Calculated properties

1. La2Pt2O5 (space group #84): r²SCAN ρ 9.73 g/cm^3, energy relative to the most stable decomposition products -31 meV/atom, E_coh per atom 6.09 eV atom⁻¹
2. NdNi4B (space group Imma): r²SCAN ρ 8.57 g/cm^3, energy relative to the most stable decomposition products -16 meV/atom, DOS(EF) 0.43 per eV per atom
3. VO2 (space group C2/c): r2SCAN+U ρ 3.85 g/cm^3, energy relative to the most stable decomposition products 22 meV/atom [measured: VO2 (monoclinic, P21/c): density = 4.65 g/cm³ (X-ray density)]
4. Ba6MgNi2W3O18 (space group #139): r²SCAN ρ 7.57 g/cm^3, energy relative to the most stable decomposition products 0 meV/atom, E_coh per atom 6.03 eV atom⁻¹
5. Li3NbSe4 (space group #33): r2SCAN+rVV10 ρ 3.66 g/cm^3, E_coh per atom 3.93 eV atom⁻¹
6. Co3Pt4 (space group #166): r²SCAN ρ 16.54 g/cm^3, energy relative to the most stable decomposition products 70 meV/atom, E_coh per atom 5.35 eV atom⁻¹, DOS(EF) 0.82 per eV per atom
7. SnSiO2F4 (space group #2): r2SCAN+rVV10 ρ 4.91 g/cm^3, energy relative to the most stable decomposition products 101 meV/atom, E_coh per atom 4.91 eV atom⁻¹
8. YPdSb (space group #186): r2SCAN+rVV10 ρ 7.91 g/cm^3, energy relative to the most stable decomposition products 45 meV/atom, E_coh per atom 5.06 eV atom⁻¹, DOS(EF) 0.08 per eV per atom
9. AgTi3Se6 (space group #157), spin-unpolarized: r²SCAN ρ 4.92 g/cm^3, E_coh per atom 4.32 eV atom⁻¹, DOS(EF) 0.508 per eV per atom
10. AcCoC2 (space group #38): r²SCAN ρ 8.78 g/cm^3, energy relative to the most stable decomposition products 24 meV/atom, E_coh per atom 6.04 eV atom⁻¹, DOS(EF) 0.31 per eV per atom
11. SrPdO3 (space group #15): r²SCAN ρ 6.35 g/cm^3, energy relative to the most stable decomposition products 9 meV/atom, E_coh per atom 4.49 eV atom⁻¹
12. In2Ga2O3(AsO4)2 (space group #150): r2SCAN+rVV10 ρ 5.55 g/cm^3, energy relative to the most stable decomposition products 184 meV/atom, E_coh per atom 4.50 eV atom⁻¹
13. Sc2SnS4 (space group #12): r2SCAN+rVV10 ρ 3.48 g/cm^3, energy relative to the most stable decomposition products 46 meV/atom, E_coh per atom 5.14 eV atom⁻¹
14. rhombohedral Bi (space group R-3m): r2SCAN+rVV10 ρ 9.77 g/cm^3, E_coh per atom 2.55 eV atom⁻¹, DOS(EF) 0.075 per eV per atom [measured: density = 9.8 g/cm³ (rhombohedral, 298 K), cohesive energy = 2.15 eV per atom]
15. ThGa4 (space group #191): r²SCAN ρ 7.81 g/cm^3, E_coh per atom 3.85 eV atom⁻¹, DOS(EF) 0.182 per eV per atom
16. LiTlBa2Te3 (space group #64): r2SCAN+rVV10 ρ 5.59 g/cm^3, energy relative to the most stable decomposition products 65 meV/atom, E_coh per atom 3.73 eV atom⁻¹